Mo6V in R-3m; r²SCAN; real part of the dielectric function at 633 nm: -1.4; Im(ε) at 633 nm: 30
C32H32ClN4O4Ru2 in I-4; r2SCAN+rVV10; ΔHf: -0.17 eV/atom
UGd3O4Br4 in Amm2; r2SCAN+rVV10; largest magnetic moment from the spin density integrated over an atomic sphere: 6.84 μB
Mn5Ba6OS15 in C222_1; r²SCAN; energy separation to the next valence band of the same spin: 0.00 eV
Bi2In2Ca in I4/mmm; r2SCAN+rVV10; DOS at EF with SOC: 0.40 per eV per atom
C16H12N2S in P-1; HSE06; calculated band gap: 3.82 eV
Sr3RhIn3Sn2 in P-62m; r²SCAN; volume: 27.6 A^3/atom
cesium tetrathioarsenate in I-43m; r2SCAN+rVV10; volume: 35.3 A^3/atom
In7Sr11 in Fm-3m; r²SCAN; volume: 39.3 A^3/atom
MgNiPt2 in I4/mmm; r²SCAN; ε2^inter(3 eV): 14; ε2^inter(5 eV): 5.4
Zn4Au2Y3 in C2/m; r²SCAN; DOS at EF with SOC: 0.63 per eV per atom
GdBiCu2O2S2 in P4mm; r²SCAN; occupation n_3p per S atom: 4.9; occupied S 3p band center relative to the valence band maximum: -3.76 eV
Zn11Mg17Si in Cm; r²SCAN; (ρλ)_max (worst transport axis): 22.6 ×10⁻¹⁶ Ω m²
CuDyEuS3 in Pnma; r2SCAN shifted to the HSE06 gap; refractive index at 589 nm for light polarized along a: 2.59; index of refraction along b at a wavelength of 589 nm: 2.24; refractive index for 589 nm light polarised parallel to the c-axis: 2.51
ScFeOs in Imma; r²SCAN; calculated electronic band gap Eg with SOC included: 0.00 eV
thallium dodecahydro-closo-dodecaborate in Fm-3; r2SCAN shifted to the HSE06 gap; lowest photon energy with direct absorption coefficient α_dir ≥ 10 μm⁻¹: 5.94 eV; α_direct at λ = 589 nm: 0.00 per μm; photovoltaic efficiency limit of a 0.5 μm film from direct optical transitions: 0.0 %
MnTlLiCl6 in P312; r2SCAN+SOC; magnetic anisotropy constant K: -0.060 MJ/m³; MCA energy: -0.075 meV per magnetic atom
K4Pu3ZrS8 in R-3m; r2SCAN+rVV10; occupation n_3p per K atom: 6.0; occupied K 3p band center relative to the Fermi level: -15.09 eV; occupation n_6d per Pu atom: 2.0; occupation n_5f per Pu atom: 5.4; occupied Pu 5f band center relative to the Fermi level: -1.04 eV; occupation n_4d per Zr atom: 2.6
Li2Cs2B2P4O15 in P-1; r2SCAN+SOC; energy separation of the spin-split valence bands: 0.00 meV; coefficient α of the SOC-induced valence-band spin splitting: 0.00 eV Å; conduction-electron spin splitting: 0.00 meV; spin-splitting strength α in the conduction band: 0.00 eV Å
PaSc2Cs2S6 in C2/m; r2SCAN+rVV10; ⟨q_Bader⟩(Cs): 0.82 e; ⟨q_Bader⟩(Sc): 1.88 e; ⟨q_Bader⟩(Pa): 2.24 e; ⟨q_Bader⟩(S): -1.27 e
W3V4Nb2 in P-3m1; r²SCAN; EFG Vzz (Nb): -0.42 ×10²¹ V/m²; η of the EFG at Nb: 0.00; Nb NQCC (absolute value): 3.22 MHz; highest Nb NQR frequency: 0.536 MHz
AlNiS2 in I2_12_12_1; r²SCAN; μ0M: 0.16 T
In5MgY6 in Cmmm; r²SCAN; bare intraband plasma frequency ħω_p: 2.88 eV; lowest bare plasma energy over all polarisations: 2.56 eV; position of the lowest plasmon resonance: 12.36 eV; −ε1/ε2 at 633 nm: 0.13; total solar absorptance of an opaque surface: 42 %; daylight transmittance of a 10 nm film: 20 %
HfP2O6F2 in P-3m1; r2SCAN+rVV10; cohesive energy with SOC: 5.94 eV/atom